First-principles data

HSE06 hybrid DFT predicts that a substitutional germanium atom next to a substitutional zinc atom (Ge_Si–Zn_Si) in Si (charge -1, spin 1/2, about Cs symmetry, nucleus: Si with 4 Si at 2.36 Å, 5.91 Å from the atom with the most spin, mean of 2 alike) (remark: sensitive to the k-mesh) has a net spin within the atom's Voronoi cell of 0.014 electrons, a s contribution to the site's PAW-sphere spin magnetisation of 0.001 electrons, a local p-channel spin population (PAW-sphere projection) of 0.005 electrons and a Nd↑ − Nd↓ in the atom's PAW sphere of 0.001 electrons.
ωB97M-V//ωB97X-D3(BJ) gives the gas-phase insertion TiCpCl3 + SiCl2 → Ti(SiCl3)CpCl2 (remark: this method missed its lab check on transition metals' reaction enthalpies) an enthalpy change from reactants to products at 298 K of -118.0 kJ/mol, a ΔrG(100 °C, 1 bar) of -43.6 kJ/mol, a ΔrG(200 °C, 1 bar) of -22.5 kJ/mol, a ΔrG(300 °C, 1 bar) of -1.5 kJ/mol and a ΔrG(400 °C, 1 bar) of 19.6 kJ/mol.